First-principles data

Compound & Space group & System & Theory & CQ(¹⁴N) [MHz] & Spin density integrated over the atom's Voronoi cell [electrons] \\
\hline
β-Si3N4 & P63/m & interstitial Fe, charge +2, spin 2, about Ci symmetry, nucleus: N with 3 Si at 1.76 to 1.78 Å and 1 Fe at 2.38 Å, 2.38 Å from the atom with the most spin, mean of 6 alike & r²SCAN on HSE06 geometries & -1.10 & 0.046 \\